According to PBE0@PBE, the (110) surface of vacancy-ordered double perovskite cesium hexabromoplatinate(IV) (No. 225) (15.0 Å film) has an ionization potential of 7.62 eV. At the r2SCAN level, a sheet of Pt4SeS3Te4 (remark: doubtful) shows an ionization potential of 6.39 eV. According to LDA, the ordered Si0.5Sn0.5(010) surface (No. 38) (16.9 Å film, hydrogen-capped) has an ionization potential of 4.47 eV. At the RPBE level, the In2BAs3(100) surface (No. 44) (7.8 Å film) shows an ionization potential of 4.65 eV. At the PBE level, a sheet of tungsten disulphide shows an ionization potential of 5.69 eV. According to r2SCAN, the 4H-carborundum(10-10) surface (8.0 Å film, hydrogen-capped) has an ionization potential of 5.23 eV. At the PBEsol level, the (11-20) surface of In3PAs2 (P3m1) (8.5 Å film) shows an ionization potential of 5.01 eV. At the revPBE+D3(BJ) level, the (10-10) surface of In6SbAs2P3 (P31m) (13.0 Å film) shows an ionization potential of 4.76 eV. At the HSE06+D4 level, the (11-20) surface of Hg4ZnS5 (R3m) (6.2 Å film) shows an ionization potential of 6.28 eV. According to PBE+D3(BJ), the (001) surface of LiAgF4 (P21/c) (8.1 Å film) has an ionization potential of 9.08 eV. According to PBE+D3, the (11-20) surface of InAl2N3 (P3m1) (6.5 Å film) has an ionization potential of 5.26 eV. At the HSE06@PBE level, the rock-salt silver(I) chloride(001) surface (14.0 Å film) shows an ionization potential of 6.68 eV. In the lab, AgCl (Fm-3m) shows an ionisation energy of 6 eV (photoemission threshold). At the PBEsol level, the ordered Sc0.5Al0.5N(110) surface (No. 123) (6.4 Å film) shows an ionization potential of 3.65 eV. At the LDA level, a sheet of Bi4AsTe4Cl (No. 12) (1 layer) shows an ionization potential of 5.05 eV. According to rev-vdW-DF2, a sheet of magnesium tin oxide MgSn3O4 (No. 25) (1 layer) (remark: doubtful) has an ionization potential of 5.48 eV. According to PBE, the ordered In0.4Ga0.6As(11-20) surface (No. 160) (6.2 Å film) has an ionization potential of 4.83 eV. According to HSE06@PBE, the (11-20) surface of potassium palladium carbide K2PdC2 (No. 164) (10.4 Å film) has an ionization potential of 3.52 eV. According to PBE, a sheet of Bi2Sb2S3Te3 has an ionization potential of 5.43 eV. At the PBE level, the sodium niobium oxide(11-20) surface (No. 161) (8.2 Å film) shows an ionization potential of 6.54 eV. According to PBEsol, a sheet of ZrNCl has an ionization potential of 6.47 eV. At the PBEsol level, the ordered Ga0.5Al0.5N(11-20) surface (No. 156) (4.7 Å film) shows an ionization potential of 5.52 eV. According to optB88-vdW, a sheet of zirconium tin sulfide ZrSnS4 (No. 10) (3 layers) has an ionization potential of 6.58 eV. At the r2SCAN level, a sheet of Hf6S10TeSe shows an ionization potential of 5.98 eV. According to RPBE, the ordered Mg0.5Cd0.5Se(10-10) surface (No. 186) (7.5 Å film) has an ionization potential of 5.73 eV.